At the r²SCAN+rVV10 level, the reaction Se-Se + H2S → Se-SH + H-Se of one molecule with one Se-Se bond in amorphous GeSe2 (at one 2.34 Å bond picked for a low transition state and for a low product, with the attacked Se bonded to 1 Se and 1 Ge, and the leaving Se to 1 Se and 1 Ge at an angle of 101° to the bond, with the molecule beside it, before it reacts) (remark: a learned potential made the glass) shows a separation between the attacked Se and the departing Se of 2.37 Å, a Se–S distance (attacked atom to the molecule's S) of 3.08 Å, a distance of the transferred hydrogen atom from the molecule's sulfur atom of 1.34 Å and a leaving Se–transferred H separation of 5.45 Å.